First-principles data

We ran r2SCAN on HfTa2W3C6 [P4mm] and found that its formation enthalpy is -0.32 eV atom⁻¹.
When RbNaS [P-6m2, No. 187] is calculated with HSE06 (remark: doubtful: it includes the strain energy of another functional's geometry), the formation enthalpy is -1.04 eV atom⁻¹.
When BaPdZn2Si [I4mm, No. 107] is calculated with PET-OMat-S (machine-learned potential), the formation enthalpy is -0.41 eV atom⁻¹.
When Hf4AlSnC2 [P-6m2, No. 187] is calculated with PBEsol, the formation enthalpy is -0.79 eV atom⁻¹.
We ran HSE06 on CdZnTe2 [R3m, No. 160] and found that its formation enthalpy is -0.59 eV atom⁻¹.
When CeHCl2 [P6_3/mmc, No. 194] is calculated with LDA, the formation enthalpy is -1.83 eV atom⁻¹.
When W2V3MoCr2 [I4mm] is calculated with PBEsol, the formation enthalpy is -0.06 eV atom⁻¹.
We ran PET-OMAD-S (machine-learned potential) on SrMgPd2Ga [I-4m2, No. 119] and found that its formation enthalpy is -0.63 eV atom⁻¹.
When ZrCu2SiGe [Cmcm, No. 63] is calculated with MACE-MPA-0 (machine-learned potential), the formation enthalpy is -0.40 eV atom⁻¹.
When Zr2PtSe3STe2 [Cm, No. 8] is calculated with r2SCAN+D3(BJ), the formation enthalpy is -1.02 eV atom⁻¹.
We ran r2SCAN+SOC on Ir2ZnSi [P4/mmm] and found that its formation enthalpy is -0.46 eV atom⁻¹.
We ran r2SCAN on TiIn6 [Fm-3m, No. 225] and found that its formation enthalpy is -0.04 eV atom⁻¹.
When Ca3Mg3Ag2Au4 [Cm, No. 8] is calculated with PBEsol, the formation enthalpy is -0.52 eV atom⁻¹.
We ran OFR2 on PtCo2Si2 [P4/mbm, No. 127] (remark: doubtful: it includes the strain energy of another functional's geometry) and found that its formation enthalpy is -0.47 eV atom⁻¹.
When In3AuBi4 [I-42m, No. 121] is calculated with PET-OMAD-S (machine-learned potential), the formation enthalpy is 0.16 eV atom⁻¹.
When GaBi3SeTe5 [Pm] is calculated with r2SCAN+SOC (remark: doubtful: it includes the strain energy of another functional's geometry), the formation enthalpy is -0.21 eV atom⁻¹.
When Ag4Sn [C2/m, No. 12] is calculated with TM (remark: doubtful: it includes the strain energy of another functional's geometry), the formation enthalpy is -0.06 eV atom⁻¹.
When YAuGe [P63mc] is calculated with LDA, the formation enthalpy is -0.96 eV atom⁻¹.
We ran HSE06 on MgScRu [P-62m, No. 189] (remark: doubtful: it includes the strain energy of another functional's geometry) and found that its formation enthalpy is -0.29 eV atom⁻¹.
When NiPt2Te6 [R-3] is calculated with HSE06 (remark: doubtful: it includes the strain energy of another functional's geometry), the formation enthalpy is -0.42 eV atom⁻¹.
When LuTa2Ru3 [P4/mmm] is calculated with PET-OMAD-S (machine-learned potential), the formation enthalpy is -0.45 eV atom⁻¹.
When AgAlCOCl4 [P-1, No. 2] is calculated with HSE06+D3(BJ), the formation enthalpy is -1.14 eV atom⁻¹.
When AuGeP [P3m1] is calculated with PBEsol, the formation enthalpy is 0.04 eV atom⁻¹.
We ran r2SCAN+SOC on SrZnGa4 [P6/mmm] and found that its formation enthalpy is -0.26 eV atom⁻¹.